Formula & System & Method & Remark & Result \\
\hline
germanium–rhenium neutral-atom pair in isolation & lowest electronic state found, spin-unrestricted & scalar-relativistic r2SCAN & - & expectation value of S² at a separation of 1.4 Å 3.76; expectation value of S² at a separation of 1.5 Å 3.79; expectation value of S² at a separation of 1.6 Å 3.78; expectation value of S² at a separation of 1.8 Å 3.80; expectation value of S² at a separation of 2 Å 3.87; expectation value of S² at a separation of 2.2 Å 4.13 \\
gas-phase reaction [SiMe2]2 → 2 SiMe2 & - & a collision-limit estimate on ωB97M(2)//PBE0-D3(BJ) & not checked against measurements & upper bound on log10(k∞/s⁻¹) at 200 °C -4.2; upper bound on log10(k∞/s⁻¹) at 300 °C -0.1; upper bound on log10(k∞/s⁻¹) at 400 °C 2.8 \\
the reaction CH2C(O)O* → CHC(O)O* + H* on Ir(211) & - & rev-vdW-DF2 & this method missed its lab check & forward activation barrier from the adsorbed reactant 0.68 eV \\
unsupported 8-cation-layer (101) slab cleaved from ferroelectric o-HfO$_2$ (Pca21) & polar axis c, with 1 × (O replaced by 2 Cl) on each face per 36 Å² cell, faces named by its polarization as cut & r2SCAN+rVV10 & not checked against measurements; the film left that phase as it relaxed, and what it became depends on the search & percent change in the distance between cation planes 1 and 2 with respect to the bulk (counting from the positively polarized surface) -16.7 %; percent change in the distance between cation planes 2 and 3 with respect to the bulk (counting from the positively polarized surface) 14.6 %; percent change in the distance between cation planes 3 and 4 with respect to the bulk (counting from the positively polarized surface) -13.5 %; percent change in the distance between cation planes 4 and 5 with respect to the bulk (counting from the positively polarized surface) 13.0 %; percent change in the distance between cation planes 5 and 6 with respect to the bulk (counting from the positively polarized surface) -13.5 %; percent change in the distance between cation planes 6 and 7 with respect to the bulk (counting from the positively polarized surface) 14.6 % \\
InGaZnO$_4$ (amorphous, low density, 5.24 g/cm³) & Zn atom (bonded to 5 O; 3.76 Å from the defect) at an O vacancy holding one H (charge -1; as H on metal; the missing O was bonded to 1 In, 2 Ga and 1 Zn; nearest metals Zn at 1.6 Å, In at 2.0 Å, Ga at 2.3 Å, In at 3.2 Å and Ga at 3.4 Å) & DFT (r2SCAN) & not checked against measurements; a learned potential made the glass; it may ionize in a larger cell; metals trap two of the electrons, and in HSE06 such forms are almost never as stable as charge +1; without the cell's charged background, about 0.2 eV higher per unit of positive charge; with the core hole its sign may differ & Zn 1s XPS binding energy shift (initial-state approximation) referenced to the mean of all Zn sites in the defect-free film -0.56 eV; ΔE$_B$(Zn 1s, initial state) with respect to the same site in the defect-free cell -0.11 eV \\
free-standing wurtzite (P6_3mc) AlN(0001) slab with 6 cation layers & 2×2 cell, with 2 × (F⁻ added on the positive face and H⁺ added on the negative face) per 33 Å² cell & r2SCAN+rVV10 & not checked against measurements & mean bond length of nitrogen with 3 cation neighbours on the negatively polarised face 1.79 Å; mean Bader charge on N atoms coordinated to 3 cations on the negatively poled surface -2.36 e; mean metal–NH distance for NH bonded to 3 metal atoms at the negative polar face 1.89 Å; avg. Bader partial charge of NH (bound to 3 cations, negative polar surface) -1.63 e \\
bare Mo(110) & W atom (in F3W; bonded to 3 F, and to 2 Mo of the surface) of the adsorbed product of the step WF4* → WF3* + F* (earlier: WF6 dissociates at its bond to F, then the fragment gives F to the face), coverage 0.89 per nm² & r2SCAN+rVV10 & the product may have lower forms & minimum W–F bond length 1.90 Å; longest W-F bond distance 1.99 Å; shortest adsorbate–surface W–Mo distance 2.55 Å; W-Mo bond length to surface (max) 2.58 Å; vertical distance above the highest heavy atom of the adsorbate-free surface 2.0 Å \\
the reaction SiH4* → SiH3* + H* on Si-terminated tetragonal MoSi2(112) precovered with 14.5 F per nm² & 1.24 nm² cell & r2SCAN+rVV10//rev-vdW-DF2 & not checked against measurements; the surface itself rearranges; the layer rearranges into a higher form than its reference, and a lower one may exist; an adsorbed state may be short-lived; the layer has a lower arrangement that the search missed; may include a further rebuilding of the surface & reaction energy for separately adsorbed reactants and products 0.05 eV \\
Mn on the Al site at the Σ3 (112)[1$\bar{1}$0] symmetric tilt grain boundary of CsCl-type NiAl & 1.24 solute atoms per nm² & DFT (PBEsol) & not checked against measurements & minimum E$_{seg}$ with respect to an equivalent bulk NiAl site (negative if bound) -0.15 eV \\
amorphous In-Zn oxide (In:Zn = 2:1) & 10 O atoms (those within 4 Å of the defect) at an O vacancy holding one H (charge +1; as H on metal; the missing O was bonded to 3 In and 1 Zn; nearest metals Zn at 1.8 Å, In at 2.1 Å, In at 2.3 Å, In at 2.6 Å and In at 3.4 Å) & DFT (r2SCAN) & not checked against measurements; a learned potential made the glass; without the cell's charged background, about 0.2 eV higher per unit of positive charge & mean initial-state ΔE$_B$(O 1s) relative to the same atoms with no defect 0.12 eV \\
(111) surface of silicon with every outermost atom terminated by a single hydrogen atom & etch step (*Si)SiH2F + H2O(g) → *SiH + SiH2F(OH)(g) (H2O breaking the last Si-Si back bond), 1.15 nm² cell & r2SCAN+rVV10 & - & bond length d_Si–H in the product for the bond formed in the reaction 1.49 Å \\
MeSH adsorbed on bare NiSi(010), in the setting Pnma, whose b is the shortest axis & coverage 0.89 per nm², intact & r2SCAN+rVV10 & not checked against measurements; the thin slab distorts; the surface is metastable, as it has a lower form; at best metastable, as a reacted form is lower in r2SCAN+rVV10 & adsorption energy, negative when adsorption is favourable -1.11 eV \\